DFT results

* SrCa2O3 (space group I4/mmm): HSEsol calculated band gap 4.92 eV
* LiAl5As4S2 (space group Pmc21): r2SCAN+rVV10 density 3.21 g/cm³, energy above competing phases 23 meV/atom, cohesive energy 4.10 eV/atom
* Si15O8N14 (space group Cmc21), neutral N vacancy: DFT-r2SCAN change of the net moment by a vacancy 1 μB
* CsBa7Ir12O38 (space group R3): DFT-r2SCAN formation energy -1.50 eV per atom
* (1 1 0) L21 Ru2VGe surface: DFT-r2SCAN (remark: on (110), O next to V, H to Ru and V) barrier to splitting adsorbed H2O in r2SCAN 0.52 eV, transition-state energy for splitting H2O in r2SCAN -0.29 eV, energy of H2O's fragments side by side in r2SCAN -1.80 eV
* MgCdSi2As4 (space group I-4): DFT-HSE06 calculated least direct gap 1.87 eV
* (1 0 0) Pd5Cu2Si surface (space group Pbam): DFT-r2SCAN surface energy 1.59 J/m²
* BaAg5 (space group P6/mmm): DFT-r2SCAN bulk modulus 62 GPa
* (0 1 3) TiTa3Si2 surface (space group F222): DFT-r2SCAN surface energy 2.60 J/m²
* ScZr23N32 (space group Pm): DFT-r2SCAN bulk modulus 201 GPa
* (10-11) BeB4ON4 surface (space group R3m): DFT-r2SCAN (remark: may be polar) surface energy 2.55 J/m²
* germanium(IV) nitride (space group I-43d): DFT-r2SCAN net magnetic moment 0.00 μB per atom
* CsKSi2 (space group I41/acd): r2SCAN+rVV10 volume 33.6 Å³ per atom
* (1 1 0) Cr3O5 surface (space group Cmcm): r2SCAN+rVV10 surface energy 1.27 J/m²
* K2YBiTe4 (space group P2/m): r2SCAN+rVV10 formation energy -1.19 eV per atom
* AlTa3N4 (space group P63/mmc): DFT-r2SCAN net magnetic moment 0.00 μB per atom